DFT results

amorphous InGaO_x (In/Ga = 3/1), O atom (bonded to 2 In and 1 Ga; 3.54 Å from the defect) at interstitial H (charge -1; as a hydroxyl; nearest metals In at 2.7 Å, In at 2.7 Å, In at 2.7 Å, Ga at 2.8 Å and In at 3.2 Å) | HSE06 on r2SCAN geometries (remark: such values missed their lab check; a learned potential made the glass; metals trap two of the electrons, and in HSE06 such forms are almost never as stable as charge +1; includes a lasting rearrangement of the glass) | ¹⁷O quadrupolar coupling constant C_Q 5.48 MHz
InGaZnO4 quenched into the amorphous state at 3 K ps⁻¹, O atom (bonded to 1 In, 1 Ga and 1 Zn; 3.34 Å from the defect) at interstitial H (charge -1; as H on metal; nearest metals Zn at 1.8 Å, In at 2.0 Å, In at 2.4 Å, Ga at 2.7 Å and Ga at 2.7 Å) | HSE06 on r2SCAN geometries (remark: such values missed their lab check; a learned potential made the glass; usually not the lowest form at this charge) | ¹⁷O quadrupolar coupling constant C_Q 4.91 MHz